Calculated properties

gaseous RuMe3, name: trimethylruthenium
functional: binary-encounter-Bethe (BEB) theory on G0W0 levels//ωB97X-D3(BJ)
remark: not checked against measurements
maximum total electron ionization cross section σ_max: 18.0 Å²
electron energy at which the ionization cross section peaks: 68 eV

α-alumina [R-3c, rhombohedral], Y substitutional on Al next to a Mg substitutional on Al, charge 0, spin 1/2, about C1 symmetry, nucleus: Y with 8 O at 2.07 to 3.05 Å, part of the defect, 4.12 Å from the atom with the most spin
functional: PBEsol on HSE06 geometries
Voronoi atomic spin population ρ: 0.014 electrons

amorphous In-Zn oxide (In:Zn = 1:1), In atom (bonded to 6 O at 2.11 to 2.31 Å) (the higher in coupling of 2 such), defect-free, quenched sample 5
functional: r²SCAN with semicore states
remark: such values missed their lab check, which had only other elements; a learned potential made the glass
¹¹⁵In quadrupolar coupling constant C_Q: 207 MHz

Ru(0001) slab with an ordered (2×2) overlayer of O adatoms in threefold hcp positions (¼ monolayer), Si atom (in C4H11NSi; bonded to H and N, and to O and Ru of the surface) of reacted SiH3(NEt2) (split into C4H11NSi (on O and Ru) and 2 × H (on Ru)), coverage 0.99 × 10¹⁴ cm⁻²
functional: PBEsol ΔSCF on r²SCAN+rVV10 geometries
remark: not checked against measurements; other products may be lower
core-level Si 2p3/2 binding-energy shift (relative to Si bonded to 3 H and N in gaseous SiH3(NEt2), after adding the adsorbate-free surface's work function): -1.03 eV

B3 aluminum arsenide, Ti substitutional on Al, total magnetization (μB): 0 for q = +1, 1 for q = 0
functional: HSE06
total mass-weighted distortion ΔQ (+1/0): 1.39 amu^½ Å
maximum displacement of any atom between the q = +1 and q = 0 geometries: 0.06 angstrom

aqueous Si-H bond oxidation of SiF3-H by H2O2 (with NH3), multi-step oxidation pathway, 3 extra explicit waters, 1 mol L⁻¹ pre-associated etchant
functional: LC-ωPBE-D3(BJ)/SMD//B3LYP-D4
remark: this method missed its lab check
ΔG‡ at 25 °C (maximum rise in G from the reactants or any prior on- or off-path minimum): 108.2 kJ/mol
log10 of the Eyring rate constant per bond (s⁻¹) at 25 °C and 1 M preassociated etchant: -6.2

a single Zr adatom at an A step (with a square microfacet) of Os(0001)
functional: transition-state theory on RPBE with r²SCAN+rVV10's prefactor
remark: the same calculation in r2SCAN+rVV10 missed its lab check on barriers
k_edge per path for hopping along the step foot (T = 25 °C): 6.5 s⁻¹
k_edge per path for hopping along the step foot (T = 100 °C): 1500 s⁻¹
k_edge per path for hopping along the step foot (T = 250 °C): 690000 s⁻¹
k_edge per path for hopping along the step foot (T = 400 °C): 2.1e+07 s⁻¹

reaction SiHCl3* → SiHCl2* + Cl* on Si-terminated MnP-type RhSi(011) (axes b < a < c) precovered with 3.8 PF3 per nm², supercell area of 1.58 nm²
functional: rev-vdW-DF2
remark: this method missed its lab check on clean surfaces' barriers
activation energy (Ea) relative to the adsorbed reactant state: 1.35 eV
transition-state level on the energy profile, with the gas-phase reactant as zero: 0.96 eV

WCl* on Si-terminated tetragonal WSi2(112) with I* preadsorbed at 4.8 nm⁻², supercell area of 1.24 nm²
functional: r²SCAN+rVV10//rev-vdW-DF2
remark: the same calculation in rev-vdW-DF2 missed its lab check on clean surfaces
ΔEf (vs. W(s), HCl(g), H2(g)): -0.38 eV
ΔE_ads relative to the clean surface (positive = weaker adsorption): 0.77 eV

amorphous SiO2 (1.4 free OH per nm²), ligand transfer O* + COCl2 → O-COCl* + Cl*, which hands Cl to a top Si atom (originally bonded to 4 O), 1.45 nm² supercell
functional: r²SCAN+rVV10
remark: one patch of a glass that a learned potential made; the site is in a strained three-membered ring; the surface is metastable, as it has a lower form
transition-state Bader charge of the reacting Si atom: 3.29 e
transition-state Bader charge of the reacting O atom: -1.42 e
transition-state Bader charge of the reacting C atom: 1.65 e
transition-state Bader charge of the reacting Cl atom: -0.52 e

WCl5 adsorbed on the clean AlN(10-10) surface, coverage 1.08 per nm², reacted: split into WCl4 (on Al and N) and Cl (on Al), 1 W-Cl bond opened
functional: HSE06-D3//r²SCAN+rVV10
remark: not checked against measurements; other products may be lower
E_ads for reactive adsorption from the gas phase (negative if exothermic): -7.04 eV

a-Si2N2O slab carrying 1.7 NH2, 3.4 OH and 3.4 NH per nm² of surface, etch step (*N)(*O)2Si(NH2) + HF(g) + H2O(g) → (*N)(*O)2SiF + H2O(g) + NH3(g) (HF replacing NH2, with H2O as the proton's relay), Si site with initial bond lengths Si-O 1.63, 1.64 Å and Si-N 1.71, 1.72 Å, breaking the 1.71 Å bond, 1.18 nm² cell
functional: transition-state theory on RPBE//r²SCAN+rVV10
remark: r2SCAN+rVV10 missed its lab check on barriers; its edge-sharing tetrahedra may be unusually reactive; one patch of a glass that a learned potential made; one site of one small amorphous model; the surface is metastable, as it has a lower form
log10 of the forward rate constant (s⁻¹) at 25 °C, starting from the adsorbed reactant: -3.9
log10 of the forward rate constant (s⁻¹) at 250 °C, starting from the adsorbed reactant: 2.7
log10 of the forward rate constant (s⁻¹) at 600 °C, starting from the adsorbed reactant: 6.1

Zn2SnO4 (P4122) with 6.25% of the Zn sites occupied by In (1.5×10²¹ cm⁻³), neutral dopants periodically arranged on sites of symmetry 2 with 6-fold oxygen coordination, undoped lattice constants from r2SCAN, SOC omitted
functional: TASK on r²SCAN geometries
remark: not checked against measurements; another form is close in energy, and other methods may prefer it
free-electron count per dopant: 1

non-crystalline In–Ga–Zn oxide with [In]:[Ga]:[Zn] = 5:1:6, O atom (neighbours Zn at 1.96 Å (which has 4 O), Zn at 1.98 Å (4 O), Zn at 2.03 Å (4 O), In at 2.20 Å (5 O); 2.44 Å from the defect) at an O vacancy (charge 0; the missing O was bonded to 2 In and 2 Zn; nearest metals In at 1.6 Å, In at 1.9 Å, Zn at 2.3 Å, Zn at 2.7 Å and Zn at 2.9 Å), 1 eV smearing, energy calibration from the experimental ZnO peak position
functional: r²SCAN with half a core hole
remark: such values missed their lab check; a learned potential made the glass
O K-edge XANES onset energy at σ = 0.25 Mb: 531.88 eV
O K-edge XAS centroid (528–548 eV): 538.34 eV
O K-edge XAS peak position (only peak): 535.5 eV

gas-phase oxidative addition IrCp + NH3 → IrH(NH2)Cp
functional: CCSD(T)//ωB97X-D3(BJ)
remark: the same calculation in ωB97M-V missed its lab check on activation energies; strong spin-orbit coupling is left out; its basis overbinds saddles with such heavy atoms, so the barrier is probably too low
enthalpy of activation at 298 K (singlet pathway, from separated reactants): -100.1 kJ/mol

diamond cubic silicon, interstitial Na atom next to a substitutional Au dopant, charge +1, spin 1/2, about Cs symmetry, nucleus: Si with 3 Si at 2.33 to 2.36 Å and 1 Au at 2.42 Å, with the most spin, mean of 2 alike
functional: DD-PBE0 on HSE06 geometries
remark: the ground state is unsure
Voronoi atomic spin population ρ: 0.158 electrons

m-hafnium oxide, Ta substitutional on Hf next to an In substitutional on Hf, charge +1, spin 1/2, about C1 symmetry, nucleus: Hf with 7 O at 2.03 to 2.20 Å, 2.14 Å from the atom with the most spin
functional: r²SCAN on HSE06 geometries
remark: the isotropic part lacks core polarization
Hf-177 isotropic HFCC: -17.9 MHz
dipolar ¹⁷⁷Hf hyperfine coupling constant T (A∥ = a_iso + 2T): -0.65 MHz

hydrogen atom adsorbed on Al/Ni-terminated NiAl (110) at an Al(CH3) precoverage of 4.9 per nm², supercell area of 1.64 nm²
functional: r²SCAN+rVV10//rev-vdW-DF2
remark: the same calculation in rev-vdW-DF2 missed its lab check on clean surfaces; the clean surface's cell may differ in width
ΔE_ads relative to the clean surface (positive = weaker adsorption): 0.13 eV

bare Ge(001)-2×1, band of the bend of GeH bonded to B and two Ge (mixed with the Ge-B stretch of BH2 bonded to two Ge; skeletal bend at GeH bonded to B and two Ge; the lower in wavenumber of 2 such; one mode per cell) at the reacting site after the step BH3(g) → BH2* + H* (at the two atoms of one dimer (bare Ge and bare Ge)), 2.6 nm² surface cell
functional: rev-vdW-DF2
remark: not checked against measurements; other bonds also changed, which the equation doesn't show; the product may have lower forms
infrared intensity I⊥ (per cell, field perpendicular to the surface plane): 0.3 km/mol

amorphous GaZnO_x (Ga/Zn = 1/5), O atom (bonded to 1 Ga and 3 Zn; to 1 Ga and 2 Zn without the defect; 3.48 Å from the defect) at interstitial H (charge +1; as a hydroxyl; nearest metals Zn at 2.4 Å, Zn at 2.5 Å, Zn at 2.6 Å, Zn at 2.6 Å and Ga at 2.8 Å)
functional: LAK on r²SCAN geometries
remark: such values missed their lab check; a learned potential made the glass
¹⁷O quadrupole coupling constant (C_Q): -1.44 MHz

W(110)-(2×1) with 0.5 ML of O in threefold hollow sites, surface W atom (bonded to O and 10 W, and to N of the adsorbate; 1.1 Å below the adsorbate-free surface's top heavy atom; one of 2 alike) beside the adsorbed product of the step N2H4 → NHNH2* + H* (N2H4 dissociates at a bond to H), coverage 0.88 × 10¹⁴ cm⁻²
functional: r²SCAN+rVV10
remark: the product may have lower forms
interatomic distance between bonded W and O atoms: 2.13 angstrom
length of the shortest tungsten–tungsten bond: 2.63 angstrom
W-W bond length (max): 3.26 angstrom
interatomic distance of the W-N bond (substrate to adsorbate): 2.28 angstrom

polar Pca2₁ HfO2 with anion-site N at 3.12% and charge-compensating O vacancies at 1.56% of the O sites, lattice-matched to the (111) plane of the polar phase at -2% biaxial strain, in its own lowest-energy orientation, Hf32O61N2 supercell
functional: HSE06 on r²SCAN+rVV10 geometries
remark: not checked against measurements
calculated band-gap energy (counting any defect levels): 4.83 eV

wurtzite beryllium oxide, interstitial H atom next to the Be vacancy, charge -1, Cs symmetry, local vibrational mode: the 3rd highest of 3, a bend or wag of H across its bond to O
functional: r²SCAN
remark: may lie within the host's longitudinal optical band
mode kinetic energy fraction on the defect H: 0.48
mode kinetic energy fraction on O at 1.00 Å from the defect's H: 0.05
angle of the mode eigenvector to the crystallographic c axis at the defect's hydrogen atom: 89 °

initially clean monoclinic WO3(001) with 1.8 HF per nm² adsorbed, reaction HF(g) → HF(surface, split or whole), 1.08 nm² supercell
functional: RPBE//r²SCAN+rVV10
remark: not checked against measurements
mean ΔE_rxn from zero up to this coverage: -0.20 eV
ΔEr averaged over the coverage interval starting at 0.9 nm⁻² and ending at this coverage: -0.26 eV

gas-phase abstraction Pt(MeCp)(CH3)3 + O → Pt(MeCp)(CH2)(CH3)2 + OH
functional: transition-state theory with Eckart tunneling on r²SCAN-D4//ωB97X-D3(BJ)
remark: not checked against measurements
log10 of the high-pressure-limit rate constant (cm³ molecule⁻¹ s⁻¹) at 100 °C: -9.2
log10 of the high-pressure-limit rate constant (cm³ molecule⁻¹ s⁻¹) at 200 °C: -9.2
log10 of the high-pressure-limit rate constant (cm³ molecule⁻¹ s⁻¹) at 300 °C: -9.2
log10 of the high-pressure-limit rate constant (cm³ molecule⁻¹ s⁻¹) at 400 °C: -9.3

carbon-depositing step CNH* → NH* + C* on mixed aluminum/cobalt-terminated CoAl(110)
functional: optB88-vdW//rev-vdW-DF2
remark: not checked against measurements
ΔE of reaction with adsorbates at infinite separation: -0.42 eV

Aurivillius-phase strontium bismuth tantalate [Cmc21, orthorhombic], Ru substitutional on Bi
functional: G0W0 from r²SCAN + r²SCAN relaxation energies
remark: less sure for a partly filled d or f shell; an unsure finite-size correction; the carriers may be the host's own; a charge may not be stable; the host's gap is unsure; not converged with the cell's size; not checked against measurements
(5+/4+) thermodynamic transition level above the valence band edge: 0.58 eV

In in place of one Si atom 3.8 Å below the Co/Si-terminated CoSi2(110) surface
functional: rev-vdW-DF2
remark: this method missed its lab check on pure metals
substitution energy of In for Si (In referenced to gas-phase InH3 minus 3/2 H2, Si to solid Si): -0.21 eV

the second transition state in the aqueous cleavage of the Ga-As bond of Ga(OH)2(H2O)-AsH2 (a cluster model of GaAs) by HF, 4 further explicit waters, etchant at 1 mol/L, a path on which the metal first binds the new group; at this point: H transfer
functional: B3LYP-D4/C-PCM
length of the Ga–As bond to the leaving group: 2.435 angstrom
unsigned wavenumber of the imaginary mode: 930 cm^-1

gaseous BCl2(SMe), name: dichloro(methanethiolato)borane
functional: binary-encounter-Bethe (BEB) theory on G0W0 levels//ωB97X-D3(BJ)
remark: not checked against measurements
total electron ionization cross section at 12 eV: 0.392 Å²
total electron ionization cross section at 15 eV: 2.16 Å²
total electron ionization cross section at 20 eV: 5.85 Å²
total electron ionization cross section at 30 eV: 10.9 Å²
total electron ionization cross section at 50 eV: 14.7 Å²
total electron ionization cross section at 70 eV: 15.3 Å²

non-crystalline In–Ga–Zn oxide with [In]:[Ga]:[Zn] = 1:3:2, In atom (with a share of the trapped electrons; neighbours O at 2.19, 2.26, 2.28, 2.33 and 2.39 Å; nearest metal Zn at 2.76 Å; 1.8 Å from the defect) at an O vacancy (charge 0; the missing O was bonded to 1 In and 2 Zn; nearest metals Zn at 1.8 Å, In at 1.8 Å, Zn at 1.8 Å, In at 3.4 Å and In at 3.4 Å)
functional: HSE06 on r²SCAN geometries
remark: such values missed their lab check, which had only other elements; a learned potential made the glass; the sign means little, as η is near 1
¹¹⁵In quadrupolar coupling constant C_Q: -223 MHz
quadrupole asymmetry parameter η: 0.96

gaseous BCl(OiPr), name: chloro(isopropoxo)boron
functional: G0W0@ωB97X-D3(BJ)//ωB97X-D3(BJ)
remark: not checked against measurements
electron binding energy of occupied level 7, numbered downward from the highest with degenerate levels taken together: 13.6 eV
electron binding energy of occupied level 8, numbered downward from the highest with degenerate levels taken together: 14.1 eV
electron binding energy of occupied level 9, numbered downward from the highest with degenerate levels taken together: 14.4 eV
electron binding energy of occupied level 10, numbered downward from the highest with degenerate levels taken together: 14.6 eV
electron binding energy of occupied level 11, numbered downward from the highest with degenerate levels taken together: 15.1 eV
electron binding energy of occupied level 12, numbered downward from the highest with degenerate levels taken together: 15.5 eV